According to HSE06, the (100) face of Cd₂OSe (Cmc2₁) (9.3 Å film) (remark: doubtful: it includes the strain energy of another functional's geometry) has a surface energy of 0.5 J/m².

At the HSE06 level, a neutral Te vacancy defect (Vac_Te) (site 5 of 6) in Zn₃Hg₂MgTe₆ (P3m1) (48-atom cell, from the pure elements) (remark: doubtful: it includes the strain energy of another functional's geometry) shows a ΔE_f of 2.2 eV.